Calculated properties

Q: What does harmonic transition-state theory on rev-vdW-DF2 give for the reaction AlBr* → Al* + Br* on Al-terminated Al3Ti(110) (remark: this method missed its lab check on barriers)?
A: The log₁₀ of the forward rate constant k_f (s⁻¹) at 200 °C is 6.0, the log₁₀ of the forward rate constant k_f (s⁻¹) at 300 °C is 7.2, the log₁₀ of the forward rate constant k_f (s⁻¹) at 400 °C is 7.9, the log₁₀(k_−1/s⁻¹), reverse step, per site with θ = 1 for each reacting adsorbate, T = 300 °C is 9.0 and the log10 of the reaction probability per gas-surface collision at 300 °C is 0.0.

Q: What does rev-vdW-DF2 give for the conversion of adsorbed CH₃C(CH₂)N and adsorbed oxygen into adsorbed CH₃C(CH)N and adsorbed OH on Mo(110) (remark: this method missed its lab check)?
A: The activation energy relative to the separately adsorbed reactants is 1.26 eV.

Q: What does r2SCAN-D4//ωB97X-D3(BJ) give for gaseous GaCl(OH) (name: chloro(hydroxo)gallium) (remark: not checked against measurements)?
A: The vertical ionization potential is 9.14 eV, the adiabatic ionization potential is 8.11 eV, the electron affinity (vertical) is 1.87 eV, the adiabatic electron affinity is 2.54 eV and the VDE of the anion is 3.17 eV.

Task: estimate the r²SCAN result for an In atom (bonded to 6 O; 3.02 Å from the defect) at interstitial H (charge -1; as a hydroxyl; nearest metals Ga at 2.3 Å, Ga at 2.5 Å, Zn at 2.8 Å, In at 2.9 Å and In at 3.0 Å) in InGaZnO₄ in the amorphous state (remark: not checked against measurements; a learned potential made the glass; it may ionize in a larger cell; metals trap two of the electrons, and in HSE06 such forms are almost never as stable as charge +1; includes a lasting rearrangement of the glass; without the cell's charged background, about 0.2 eV higher per unit of positive charge; with the core hole its sign may differ).
Answer: ΔE_B(In 1s, initial state) with respect to the pristine-film In average -0.43 eV and In 1s binding energy shift without final-state effects, relative to the same atom in the absence of the defect -0.27 eV

Q: What does r2SCAN+rVV10 give for SiMe3(NEt2) adsorbed on bare α-MoO3(010) (coverage 0.77 per nm², reacted: its Si on 1 O, rearranged, and in the adsorbate 1 Si-C bond opened and 1 C-N bond formed) (remark: not checked against measurements; electrons probably enter the slab's conduction band, so it's sensitive to the cell and method; other products may be lower)?
A: The adsorption energy with surface reaction, referenced to the gas-phase molecule (exothermic negative) is -2.35 eV.

Q: What does rev-vdW-DF2 with HSE06 band edges give for P replacing W in O₃W [P2₁/c, #14] (with the pure elements as reservoirs) (remark: not checked against measurements)?
A: The midgap formation energy is 3.82 eV and the favoured charge state with the Fermi energy at the middle of the band gap is 2 e.

Task: estimate the GGA-PBEsol result for zb-Al₀.₇₅Sc₀.₂₅N with 18.8% of the cations replaced by Be and 6.25% of the N sites left vacant for charge compensation (stress-free, one quasi-random Al27Sc12Be9N45 cell) (remark: not checked against measurements).
Answer: unit-cell parameter a 4.406 Å

Q: What does GGA-PBEsol give for Snᵢ diffusion in baddeleyite-type HfO₂ (path: the lowest for long-range travel along one line, charge 0) (remark: not checked against measurements)?
A: The lowest eigenvalue of the saddle-point elastic dipole tensor relative to the orientation-averaged ground state (positive for lattice expansion) is 2.5 eV, the intermediate principal value of the saddle-point elastic dipole tensor relative to the orientation-averaged ground state (positive = expansive) is 12.8 eV and the largest eigenvalue of ΔP_ij = P_ij(saddle) − ⟨P_ij(ground state)⟩ averaged over orientations (positive for lattice expansion) is 20.9 eV.

Q: What does r2SCAN+rVV10 give for a single Ru adatom on free-standing pristine monolayer h-BN under 4% biaxial tensile strain (at the transition state for passing through)?
A: The deformation energy of the sheet is 9.88 eV.

Q: What does ωB97X-D3(BJ) give for the gas-phase reaction of Ru(CO)₄ with CH₄ giving the oxidative-addition product RuH(CH₃)(CO)₄?
A: The entropy of reaction at 298 K and 1 bar is -140.7 J/(mol K) and the zero-point energy correction to the reaction enthalpy is 3.5 kJ/mol.

Task: estimate the HSE06-D3(BJ)//r2SCAN+rVV10 result for the ligand transfer F* + Hhfac → hfac* + HF, which hands hfac to a top Zr atom (originally bonded to 5 F and 3 O) on surface-fluorinated monoclinic ZrO₂(1̄11) (F coverage: 18.0 atoms/nm²) (1.33 nm² cell) (remark: r2SCAN+rVV10 missed its lab check on barriers; a lower path may exist; the starting site has a lower form; the surface is metastable, as it has a lower form).
Answer: intrinsic activation energy (relative to the adsorbed reactant) 1.17 eV, transition state energy with respect to the separated reactants 0.50 eV and reverse activation energy from the adsorbed products 0.08 eV

Q: What does a collision-limit estimate on ωB97M(2)//PBE0-D3(BJ) with Lindemann falloff give for the gas-phase reaction WO2 → WO + O (remark: not checked against measurements; spin-orbit coupling is treated only roughly; a ground state's spin is unsure)?
A: The log10 of the upper limit to the rate constant in s⁻¹ at 300 °C in 100 Pa of N₂ is -50.6.

Q: What does RPBE//r2SCAN+rVV10 give for the etch step *Pt + *OH + HF(g) → *Pt-F + H2O(g) (HF turning OH into H2O; once the site has reacted with 1 HF) on Pt(111), with a quarter layer of O in fcc hollows (2×2) (1.07 nm² cell) (remark: not checked against measurements; its electronic state is in doubt)?
A: The E_ads before reaction (negative = bound) is -0.04 eV, the ΔE_rxn (separated reactants → separated products) is 0.19 eV, the energy of the separated products relative to the separated reactants, at the most favourable site found is 0.12 eV, the E(adsorbed products) − E(separated reactants) is -0.49 eV and the E_des(product) is 0.69 eV.

Q: What does scalar-relativistic r2SCAN give for a single gas-phase pair of neutral Ti and Rb atoms (lowest electronic state found, spin-unrestricted)?
A: The 2M_S at R = 0.7 Å is 3, the 2M_S at R = 0.8 Å is 3, the 2M_S at R = 0.9 Å is 3, the 2M_S at R = 1 Å is 3, the 2M_S at R = 1.1 Å is 5 and the 2M_S at R = 1.2 Å is 3.

Q: What does optB88-vdW//rev-vdW-DF2 give for the reaction ring-C6* → chain-C6* on Si-terminated tetragonal MoSi2(112) (chain-C6: a chain of bare carbon atoms, ring-C6: a ring of bare carbon atoms) (remark: not checked against measurements; a pose that displaces a surface atom is lower)?
A: The energy change of the surface reaction, each species adsorbed on its own is -2.11 eV.

Task: estimate the PW6B95-D3(BJ)//ωB97X-D3(BJ) result for the bimolecular gas-phase abstraction step OH + AlH(CH₃)₂ → H₂O + Al(CH₃)₂.
Answer: enthalpy change of the reaction at 298 K -136.3 kJ/mol

Task: estimate the DD-PBE0 on HSE06 geometries result for a defect pair of a missing Ga atom and Ge replacing Ga in GaN (charge +1, spin 3/2, about C1 symmetry, nucleus: Ge with 4 N at 1.81 to 1.90 Å, part of the defect, 5.13 Å from the atom with the most spin) (remark: the ground state is unsure; the isotropic part lacks core polarization).
Answer: ⁷³Ge isotropic HF parameter a 0.98 MHz and ⁷³Ge dipolar hyperfine constant T (A∥ = a_iso + 2T) -0.02 MHz

Task: estimate the r2SCAN+rVV10 with HSE06 band edges result for Bi replacing B in h-BN (with the pure elements as reservoirs) (remark: not converged with the cell's size; not checked against measurements).
Answer: midgap formation energy 7.54 eV and favoured charge state with the Fermi energy at the middle of the band gap 0.00 e

Task: estimate the r2SCAN+rVV10 with PBEsol's Born charges and ε∞ result for beryllium- and tungsten-doped TiO₂ anatase (1 Be and 1 W in place of titanium in 8 formula units) (lowest arrangement found, stress-free, space group P1, the ideal anatase cell's axes a ≤ b, single domain at 0 K and fixed strain) (remark: this method missed its lab check; the cell is polar, so this may be a frozen ferroelectric's response).
Answer: mean static dielectric constant ε_0 36.0, static dielectric tensor component ε_aa 43.7, static permittivity in the b direction 41.0 and static permittivity parallel to the c axis 23.2

Q: What does GGA-PBEsol give for a coherent Cu film on TiN(111) whose next N plane is entirely O (remark: the same calculation in r2SCAN+rVV10 missed its lab check on wetting; an idealized termination)?
A: The layer 1 addition energy per atom, relative to the equilibrium bulk metal (negative: wets) is 1.50 eV, the energy per atom to add ML 2, referenced to strain-free bulk metal is 0.02 eV, the energy per atom to add ML 3, referenced to strain-free bulk metal is 0.38 eV, the energy per unit area to cover the bare substrate with one monolayer taken from the bulk metal is 3.11 J/m² and the average energy per atom to desorb the whole first monolayer as free atoms is 2.58 eV.

Q: What does PBEsol on rescaled r2SCAN geometries give for a free-standing [110] NW (diameter 0.6 nm) of AlTi [P4/mmm, #123] (indices of the four-atom cell, 5 atoms per repeat, as Al3Ti2) (remark: not checked against measurements)?
A: The per-atom excess energy E_exc vs. bulk (0 K, extra atoms vs. Al metal) is 1.315 eV per atom and the nominal-area surface energy γ (0 K, excess atoms at the chemical potential of bulk Al metal) is 2.00 J/m².

Q: What does LAK on r2SCAN geometries give for an O atom (bonded to 3 Ga; 2.95 Å from the defect) at an O vacancy holding one H (charge -1; as H on metal; the missing O was bonded to 3 Ga; nearest metals Ga at 1.8 Å, Ga at 2.0 Å, Ga at 2.3 Å, In at 2.8 Å and Ga at 2.9 Å) in amorphous In-Ga-Zn oxide (In:Ga:Zn = 1:4:1) (remark: such values missed their lab check; a learned potential made the glass; metals trap two of the electrons, and in HSE06 such forms are almost never as stable as charge +1; includes a lasting rearrangement of the glass)?
A: The ¹⁷O QCC (C_Q) is 5.44 MHz.

Task: estimate the r2SCAN with semicore states result for a Ga atom (bonded to 4 O at 1.83 to 1.90 Å) (the higher in coupling of 2 such) in amorphous ternary oxide containing gallium and zinc in a mole ratio of 1 to 5 (defect-free, quenched sample 2) (remark: such values missed their lab check; a learned potential made the glass).
Answer: ⁷¹Ga C_Q 11.4 MHz

Q: What does HSE give for interstitial P in MgO [Fm-3m] (with the pure elements as reservoirs) (remark: a lower state may be missing; an unsure finite-size correction; not checked against measurements)?
A: The E_form at the VBM (q = +5) is -3.78 eV.

Q: What does optB88-vdW//rev-vdW-DF2 give for SiBr₃Cl on the Si-terminated (110) surface of Mo₃Si (remark: the same calculation in rev-vdW-DF2 missed its lab check on binding energies)?
A: The ΔG_ads (harmonic approximation, 200 °C, 10 Pa) is 0.60 eV, the ΔG_ads (harmonic approximation, 300 °C, 10 Pa) is 0.85 eV and the ΔG_ads (harmonic approximation, 400 °C, 10 Pa) is 1.11 eV.

Q: What does r²SCAN give for an O atom (bonded to 1 In and 2 Ga; 3.74 Å from the defect) (the lower in shift of 2 such) at interstitial H (charge +1; as a hydroxyl; nearest metals Ga at 2.3 Å, Ga at 2.3 Å, Ga at 2.5 Å, Ga at 2.9 Å and In at 3.2 Å) in amorphous ternary oxide containing indium and gallium in a mole ratio of 1 to 1 (remark: not checked against measurements; a learned potential made the glass; without the cell's charged background, about 0.2 eV higher per unit of positive charge; with the core hole its sign may differ)?
A: The ΔE_B(O 1s, initial state) with respect to the pristine-film O average is -0.04 eV and the O 1s binding energy shift without final-state effects, relative to the same atom in the absence of the defect is 0.03 eV.

Task: estimate the ωB97M-V//r2SCAN+rVV10 result for the ligand transfer F* + Si(CH3)3(NMe2) → NMe2* + SiF(CH3)3, which hands NMe2 to a top Al atom (originally bonded to 3 O and 3 F) on fluorine-passivated α-Al₂O₃(0001) with 15.3 fluorine atoms per nm² (1.37 nm² cell) (remark: not checked against measurements; a surface atom is also pulled from its site).
Answer: E(adsorbed products) − E(separated reactants) 1.41 eV

Q: What does r2SCAN with a full core hole give for an O atom (neighbours Ga at 1.81 Å (which has 4 O), Zn at 1.87 Å (4 O), In at 2.27 Å (6 O)) in amorphous In-Ga-Zn oxide (In:Ga:Zn = 3:1:2) (defect-free, quenched sample 3, rearranged to a lower form, 1 eV broadening, energy scale calibrated to ZnO's measured peak) (remark: not checked against measurements; a learned potential made the glass)?
A: The O K-edge absorption cross section at the 1st of 2 peaks is 0.92 Mb and the σ_peak (O K-edge, 2nd of 2 peaks) is 0.54 Mb.

Task: estimate the scalar-relativistic r2SCAN result for an isolated pair of neutral Ne and Hg atoms (lowest electronic state found, classical scattering by the repulsive part of the potential, by centre-of-mass energy) (remark: not checked against measurements).
Answer: momentum-transfer cross section at 100 eV 3.72 Å², momentum-transfer cross section at 300 eV 2.21 Å², momentum-transfer cross section at 1000 eV 1.13 Å² and momentum-transfer cross section at 3000 eV 0.558 Å²

Q: What does HSE06 ΔSCF on r2SCAN+rVV10 geometries give for an F atom (bonded to Si of the surface) of reacted ClF3 (split into ClF (with no bond to the surface), CH3F (with CH3 from the slab, with no bond to the surface) and F (on Si)) on a-SiO₂ with CH₃ bonded to surface Si at 4.1 groups/nm² (coverage 0.69 per nm²) (remark: its lab check passed, but had no case like this; one small patch, and a learned potential made the glass; other products may be lower)?
A: The F 1s XPS binding energy referred to the vacuum level of the surface before adsorption and calibrated to a single measured peak is 692.23 eV.

Q: What does r²SCAN give for Cu [Fm3̄m, #225] (in compression along [111], other stresses relaxed)?
A: The compressive Cauchy stress at a compressive strain of 0.8% is 1.89 GPa, the compressive Cauchy stress at a compressive strain of 2% is 4.83 GPa, the compressive Cauchy stress at a compressive strain of 4% is 9.81 GPa, the compressive Cauchy stress at a compressive strain of 6% is 14.8 GPa, the compressive Cauchy stress at a compressive strain of 8% is 19.4 GPa and the compressive Cauchy stress at a compressive strain of 10% is 23.4 GPa.

Q: What does optB88-vdW//r2SCAN+rVV10 give for bis(ethylcyclopentadienyl)ruthenium adsorbed on a full inhibitor layer of methanesulfonic acid (bound by MeSO3H → CH3SO3* + ½ H2; 5.7 per nm²) on bare ruthenium(0001) (1.57 nm² cell) (remark: not checked against measurements; the reference layer relaxed to a lower form)?
A: The E_ads of the molecule (negative = bound) is -0.98 eV.